Formula & Symmetry & Case & Theory & Remark & Electron band mass [m_e] & experiment \\
\hline
Cs2RbI3 & P-3m1 & - & PBEsol & - & 0.28 & - \\
K2NiF4-type SnBa$_2$O$_4$ & - & +1.6% strain along the [001] axis, no transverse cell relaxation & PBEsol & - & 0.38 & - \\
rock-salt NaF & Fm-3m & -1% uniaxial strain along [110] & PBEsol & - & 0.56 & - \\
zinc-blende ZnSe & - & - & PBE & - & 0.09 & electron mass 0.17 m_e (zincblende, 300 K, density-of-states) \\
tetragonal Al$_2$InP$_2$As & I$\bar{4}$m2, #119 & - & LDA & doubtful & 0.33 & - \\
tetragonal AlIn$_2$P$_3$ & I$\bar{4}$m2, #119 & - & PBEsol & - & 0.11 & - \\
trigonal CdAs$_2$O$_6$ & P$\bar{3}$1m, #162 & - & PBEsol & - & 0.25 & - \\
half-Heusler NiZrGe & F$\bar{4}$3m, #216 & - & PBE & - & 0.68 & - \\
trigonal Mg$_2$SrN$_2$ & P$\bar{3}$m1, #164 & (0001) biaxial strain, ε = +0.8% & PBE & - & 0.16 & - \\
orthorhombic GaAl$_2$N$_3$ & Immm, #71 & - & r²SCAN & - & 0.39 & - \\
orthorhombic Li$_2$NaF$_3$ & Immm, #71 & - & PBEsol & - & 0.71 & - \\
cubic BAs & - & - & r²SCAN & - & 0.29 & - \\
tetragonal CdMgTe$_2$ & P$\bar{4}$m2, #115 & - & LAK & - & 0.16 & - \\
tetragonal Al$_2$GaAs$_3$ & I$\bar{4}$m2, #119 & - & PBEsol & - & 0.09 & - \\
cubic LiF & Fm$\bar{3}$m, #225 & - & PBE & - & 0.87 & - \\
zinc-blende AlAs & F-43m & +2% biaxial strain in the (111) plane, other dimensions held & MS2 & - & 0.33 & unstrained AlAs (zinc blende, F-43m): electron mass 0.71 m_e (density-of-states) \\